Calculations on the reaction Mo((CH3)3CN)2(N(CH3)2)2* → Mo(CH3C(CH2)(CH3)N)((CH3)3CN)(N(CH3)2)2* + H* on Mo(110) precovered with 4.6 H per nm² (slab cell with a surface area of 1.75 nm²) with rev-vdW-DF2 yield a C-H bond length in the transition state (breaking bond) of 1.56 angstrom, a transition-state imaginary-mode wavenumber with immobile slab atoms, sign dropped of 1112 cm-1, a net Bader charge of the adsorbate at the transition state of -1.86 e and a change in forward activation energy on including zero-point energy of -0.17 eV.
With a collision-limit estimate on CCSD(T)//PBE0-D3(BJ), we obtain for the gas-phase reaction CoMe(CO)4 → CoMe(CO)3 + CO (remark: not checked against measurements; a ground state's spin is unsure; a large T1 diagnostic) an upper-bound log10 k(p→∞) at 200 °C, with k in s⁻¹ of 4.7, an upper-bound log10 k(p→∞) at 300 °C, with k in s⁻¹ of 7.2 and an upper-bound log10 k(p→∞) at 400 °C, with k in s⁻¹ of 8.9.
With RPBE, we obtain for interstitial N at the metastable form of the coincidence interface of Si-terminated NiSi2(111) with N-terminated TiN(111) (one solute atom per 0.88 nm², matched at 7:12 surface cells, rotated by 10.9°, TiN strained by -2.8% and -2.8%) (remark: the same calculation in r2SCAN missed its lab check; an idealized interface, with no sites tried inside the TiN; the clean interface may be only metastable; the conductor would break within itself first; the fracture surfaces are metastable) a solute-induced change in the work of separation per solute atom in the Rice-Wang model, solute on the TiN side after fracture (negative = embrittling) of -0.13 eV.
Calculations on gaseous SiHF2⁻ (singlet, anion of: difluorosilyl radical) with ωB97X-D3(BJ) yield a ZPVE of 0.315 eV.
With ωB97M-V//ωB97X-D3(BJ), we obtain for the reaction SiOF(OH)⁺(g) → SiO(OH)⁺(g) + F(g) (remark: not checked against measurements) a dissociation energy D_0 of 4.50 eV.
With r²SCAN+rVV10, we obtain for monoclinic (P21/c) Hf0.5Zr0.5O2 with Ca on 6.25% of the cation sites and compensating vacancies on 3.12% of the O sites (clamped to the polar phase's (001) plane at 0% biaxial strain, in its own lowest orientation, one quasi-random Hf15Zr15Ca2O62 cell) a Born effective charge Z* of Ca (average) of 2.56 e, a Born effective charge Z* of Hf (average) of 5.12 e, a Born effective charge Z* of Zr (average) of 5.19 e and a Born effective charge Z* of O (average) of -2.58 e.
Calculations on F on O's site next to a vacancy of O in alpha-quartz SiO2 in P3221 (charge 0, spin 1/2, about C1 symmetry, nucleus: O with 2 Si at 1.61 to 1.62 Å, 3.41 Å from the atom with the most spin) with HSE06 hybrid DFT yield an isotropic part of the ¹⁷O hyperfine tensor of -33.1 MHz, an anisotropic part b of the ¹⁷O hyperfine interaction (A∥ = a_iso + 2b) of -2.42 MHz, an eQV_zz/h at the ¹⁷O nucleus of -5.40 MHz, an asymmetry parameter of the electric-field-gradient (EFG) tensor of 0.16, a site spin magnetisation (Voronoi-cell integration) of 0.019 electrons and a PAW-sphere s spin population of the atom of 0.004 electrons.
Calculations on Fe on Si's site in 4H-SiC in P63mc (4H polytype, hexagonal (h) Si site, charge +1, 1 unpaired electron, no free-carrier scattering, averaged over directions) with HSE06 (partly with r²SCAN force constants) + T-matrix and Boltzmann transport (remark: the same calculation in r2SCAN missed its lab check on dopants that give free carriers; the defect's scattering is probably a little low; leaves out scattering by the defect's spin or reorientation; from a small supercell, whose images affect the defect strongly) yield a κ_ph (T = 300 K, n_def = 1 × 10¹⁷ cm⁻³) of 470 W/mK, a 300 K lattice thermal conductivity at a defect density of 1E18 cm-3 of 460 W/mK, a lattice thermal conductivity (LTC) with 1 × 10^19 defects/cm^3 at T = 300 K of 392 W/mK, a phonon thermal conductivity at 300 K and a defect density of 1 × 10²⁰ cm⁻³ of 231 W/mK and a κ_lat(300 K) at a defect concentration of 1×10²¹ cm⁻³ of 102 W/mK.
With r2SCAN meta-GGA, we obtain for RuSi in Pm-3m (in tension along [110], other stresses relaxed) a minimum eigenvalue of the acoustic tensor at 5% tensile strain of 66.0 GPa.
Calculations on interstitial H in TiAlN2 in I41/amd (another low site, H next to 1 N, 0.90 Å from the nearest ideal N site) with r2SCAN meta-GGA yield a Bader charge on H of 0.18 e and a H Bader volume of 2.0 Å3.
Calculations on the gas-phase reaction MoCp(allyl)(CO)2 → MoCp(allyl)(CO) + CO with ωB97M(2)//PBE0-D3(BJ) (remark: this method missed its lab check; a ground state's spin is unsure) yield a bond dissociation enthalpy at 298 K of 204.4 kJ/mol.
Calculations on an O atom (bonded to 3 In and 1 Ga at 1.90 to 2.24 Å) in a-In–Ga–Zn–O with cation ratio In:Ga:Zn = 2:1:2 (undefected host, quenched structure no. 3) with r²SCAN with semicore states (remark: such values missed their lab check; a learned potential made the glass) yield a ¹⁷O quadrupolar coupling constant C_Q of -1.86 MHz.